Computed values

- K₂O₈P₂V (#19): r2SCAN+U (remark: the magnetic order is undecided) magnetization M 0.08 μB/atom
- CoCu₂In₃(001) surface (#65), sites: 2: RPA, on RPBE's structures E_ads^RPA(CO) -1.43 eV
- Hf2Ge2AsTe (P4mm): r2SCAN bulk modulus B 108 GPa
- Ca₇Cd₂MgO₁₀ (#8), carriers: electrons: HSE06 with spin-orbit coupling where it matters, at 300 K electron density-of-states effective mass (HSE06) 0.40 m₀
- Ni3ReTe8 (P-3m1): r2SCAN crystal density 7.82 g cm⁻³, energy above the convex hull of competing phases 118 meV per atom, crystal binding energy relative to isolated atoms 3.40 eV per atom, DOS at EF 0.55 per eV per atom
- BeHg₃S₄ (#121): r2SCAN crystal density 6.84 g cm⁻³, energy above the convex hull of competing phases 50 meV per atom, crystal binding energy relative to isolated atoms 2.56 eV per atom
- Ra(NO3)2 (P-1): r2SCAN+rVV10 volume 13.9 Å³ per atom
- Ba₄Ir₉Rh₁₄Tb₈ (#10): r2SCAN rigidity modulus 45 GPa, Young's modulus 119 GPa
- Bi₁₂Ca₂Se₂₁ (#148): r2SCAN+rVV10 magnetization M 0.00 μB/atom
- MgInAlO4 (P4122): r2SCAN magnetization M 0.00 μB/atom
- Ga₂₄In₈O₄₇Te(111̄) surface (#1): r2SCAN surface formation energy 0.45 J/m2
- F₄O₂SiTi (#67): HSE06 formation energy -3.25 eV per atom